[rMGGAC] zinc-blende AlAs (F-43m), +3.6% shear strain between [001] and [110]: theoretical minimum vertical band gap = 3.451 eV; vs measured: unstrained AlAs (F-43m): smallest direct gap 3.02 eV (298 K, at zone centre)
[PET-OMat-S (machine-learned potential)] CaPt2GaSi (I4mm): ΔEf = -0.85 eV atom⁻¹
[HSEsol] Nb₅Ag (Cmmm, #65), +3% uniaxial strain along [100]: theoretical band gap Eg = 0.00 eV
[rSCAN] Mg₂CdHgTe₄ (Pm, #6) (remark: doubtful: it includes the strain energy of another functional's geometry): ΔEf = -0.64 eV atom⁻¹